Calculated properties

| formula | space group | case | method | result |
|---|---|---|---|---|
| In₂SiS₃ | #2 | - | r2SCAN+rVV10 | magnetization M 0.0 Bohr magnetons per atom |
| strontium orthogermanate | #14 | - | r²SCAN | crystallographic density Dx 4.96 g cm⁻³; energy above the lowest-energy combination of other phases -51 meV atom⁻¹; cohesive energy per atom 5.44 eV atom⁻¹ |
| chalcopyrite magnesium germanium arsenide | - | temperature: 300, mass of: Mg, mass: 112.4 | Boltzmann equation in the hybrid HSE06, with Mg's mass set to 112.4 | off-diagonal share of the phonon thermal conductivity at 300 K in an HSE06 BTE calculation with the mass of one atomic species changed 0.98 %; four-phonon scattering fraction for heat-carrying phonons at 300 K (BTE, HSE06, one element's mass changed) 9.3 %; Λ50% of κL accumulation (300 K, BTE, HSE06, one element's mass changed) 238.3 nm; lattice thermal conductivity along the a axis at 300 K from the Boltzmann transport equation using HSE06, with the mass of one element altered 10.17 W m-1 K-1; lattice thermal conductivity along the b axis at 300 K from the Boltzmann transport equation in HSE06 with the atomic mass of one element changed 10.17 W m-1 K-1; c-axis κL at 300 K (HSE06, phonon BTE, one element's mass modified) 10.54 W m-1 K-1 |
| Co9Ge4H2 | Fmm2 | - | r²SCAN | formation energy per atom 0.1 eV atom⁻¹ |